- orthorhombic TiTaAl$_6$ (Cmmm), -3% biaxial strain in the (001) plane, other dimensions held: EAM (force field) energy relative to the unstrained cell 24.30 meV/atom, mean in-plane stress, positive in tension -8.578 GPa
- tetragonal InHF$_2$ (P4/mmm), +1.5% biaxial strain in the (001) plane: GGA-PBE energy relative to the unstrained cell 4.874 meV/atom, mean in-plane stress, positive in tension 3.096 GPa
- triclinic ordered Be$_5$Zn$_{0.5}$Cd$_{0.5}$O$_6$ (P1), +1% biaxial strain in the (010) plane: GGA-PBE energy relative to the unstrained cell 1.551 meV/atom, mean in-plane stress, positive in tension 3.298 GPa
- calcite-type GaBO3 (R-3c), +3% biaxial strain in the (0001) plane, other dimensions held: GGA-PBEsol energy relative to the unstrained cell 25.39 meV/atom, mean in-plane stress, positive in tension 15.20 GPa